compound, space group, theory, result, measured
CaThSi3, Cmcm, r²SCAN+rVV10, V/N 21.5 Å³/atom, -
MgInZr4N3, P3m1, DFT-r2SCAN, site magnetic moment (max.) 0.05 μ_B; μ_0M_s 0.03 T; magnitude of the spin polarization at the Fermi level 35 %, -
Ni2RhPt2, P4mm, DFT-r2SCAN, ρ_calc 15.31 g/cm3; energy relative to the most stable decomposition products 20 meV/atom; energy of cohesion 5.31 eV atom⁻¹; DOS at the Fermi level 1.15 per eV per atom, -
"Al2O3: α-Al2O3 with 1 Hf added, and 1 Al and 2 O removed, in charge state +1, structure d0318a", -, DFT-r2SCAN, E_rel (start = 0) 0.03 eV, -
Na3YBr6 (sodium yttrium bromide), Fddd, r²SCAN+rVV10, V/N 30.1 Å³/atom, -
ZrSbH, P4/nmm, r²SCAN+rVV10, formation energy per atom -0.67 eV atom⁻¹, -
"diamond NV⁻ (3 cap Si atoms, strain ε = (+0.3, +0.3, 0)%)", -, VASP (HSE06), fine-structure parameter D 2878 MHz; ZFS parameter E 1.16 MHz; ¹³C Fermi contact term at C1 101 MHz; dipolar part b of the ¹³C hyperfine tensor at C1 28.2 MHz, -
Mo2SCl2, Cmcm, r²SCAN+rVV10, ρ_calc 4.60 g/cm3; energy relative to the most stable decomposition products -17 meV/atom; energy of cohesion 4.60 eV atom⁻¹, -
AlAsO4, Cmmm, r²SCAN+rVV10, ρ_calc 5.16 g/cm3; energy relative to the most stable decomposition products -99 meV/atom; energy of cohesion 5.27 eV atom⁻¹, AlAsO4 (P3121): density 3.25 g/cm³
ZnSO4·H2O, C2/c, DFT-r2SCAN, ρ_calc 3.36 g/cm3; energy relative to the most stable decomposition products -26 meV/atom; energy of cohesion 4.02 eV atom⁻¹, density 3.28 g/cm³ (288 K)
Na2CaP4O12, P4/nbm, DFT-r2SCAN, calculated bandgap energy 6.35 eV, -
HgIn2S4 (mercury indium sulfide), P2_1/m, r²SCAN+rVV10, ρ_calc 5.37 g/cm3; energy relative to the most stable decomposition products 55 meV/atom; energy of cohesion 3.22 eV atom⁻¹, "HgIn2S4 (spinel, Fd-3m): density 5.79 g/cm³ (directly measured density)"